r2SCAN predicts that a neutral Ti-on-In antisite in InTi3 (space group Pm-3m) (32-atom host supercell) has an electronic density of states near the Fermi level (within about 0.4 eV) of 1.250 states/eV per atom.

v2-sregTM predicts that AgAu3La4 (space group Pm) has an electronic density of states near the Fermi level (within about 0.4 eV) of 0.931 states/eV per atom.